Q: What does PBEsol give for TaNbMnRu3 (I4/mmm)?
A: The DOS within ~0.4 eV of EF is 0.705 states/eV per atom, the DOS spin polarization near EF is 13.95 %, the largest single-site spin moment (m_max) is 3.548 μ_B and the E_mix (ref. Ta2MnRu3 and Nb2MnRu3, both P4/mmm) is -0.161 meV per atom.

Task: estimate the r2SCAN+D4 result for a (010)-oriented surface of TeO2 (Fdd2) (thickness t = 10.6 Å).
Answer: ionization energy 6.10 eV